First-principles data

* BaLaAl2Ge2 (space group P-3m1): WC density of states within about 0.2 eV of the Fermi level 0.428 states/eV per atom
* In3As2 (space group R-3m): vdW-DF3-opt2 density of states within about 0.2 eV of the Fermi level 0.373 states/eV per atom